compound & space group & system & method & remark & result \\
\hline
Rb2Mn4AuAs3 & P4/mmm & - & r2SCAN+rVV10 & - & maximum local moment m_max 3.93 Bohr magnetons; magnetization 0.00 T \\
BaTc2As2 & I4/mmm & - & r2SCAN & - & V/N 22.0 A^3/atom \\
lithium hydrogen sulfate (LiHSO4) & P2_1/c & - & r2SCAN+rVV10 & - & V/N 10.8 A^3/atom \\
Tb3Ni13B2 & P6/mmm & - & PBE & 4f moments left out & maximum local moment m_max 0.31 Bohr magnetons; magnetization 0.07 T; abs((N_↑ − N_↓)/(N_↑ + N_↓)) at E_F 43 %; energy of the lowest non-ferromagnetic order relative to the ferromagnetic state 0.0 meV per magnetic atom \\
C11b FeAl2 & - & - & r2SCAN & - & crystallographic density D_x 4.81 g cm⁻³; formation energy ΔE_cp relative to the most competing phases -22 meV/atom; E_coh 4.21 eV/atom; density of states at the Fermi level 0.01 per eV per atom \\
lithium manganese phosphate (LiMnPO4) & I-4 & element: Li & PBEsol+U+V (each end's U and V by linear response) & - & average voltage for full Li extraction (PBEsol+U+V) 4.15 V \\
ReI2Cl2 & Fdd2 & - & a study of an altermagnet's splitting in HSE06 (with r2SCAN+rVV10's k-mesh correction) & - & average altermagnetic spin splitting (HSE06) 0.040 eV \\
TlCuHfTe3 & Cmcm & - & r2SCAN+rVV10 & - & computed band gap E_g 0.12 eV \\
Hf2SbS5I & C2/m & - & r2SCAN+rVV10 & - & V/N 25.6 A^3/atom \\
LaAl2Ge2 & P-3m1 & - & r2SCAN & - & formation energy -0.55 eV/atom \\
LiTa3B6 & Amm2 & - & PBE & - & crystallographic density D_x 9.35 g cm⁻³; formation energy ΔE_cp relative to the most competing phases 607 meV/atom; E_coh 6.39 eV/atom; density of states at the Fermi level 0.41 per eV per atom \\
AgInGeS4 & I-4 & - & r2SCAN+rVV10 & - & computed min. direct gap 1.96 eV \\